Computed values

With r2SCAN on HSE06 geometries, we obtain for hafnium-site yttrium next to a hydrogen interstitial defect (Y_Hf–H_i) in ferroelectric orthorhombic HfO2 (charge +1, spin 1/2, about C1 symmetry, nucleus: O with 3 Hf at 2.06 to 2.31 Å and 1 O at 2.36 Å, 2.36 Å from the atom with the most spin) (remark: the electron may be partly the host's own) a ¹⁷O quadrupolar coupling constant C_Q of -4.62 MHz and a spin-up minus spin-down electron count in the atom's Voronoi cell of 0.307 electrons.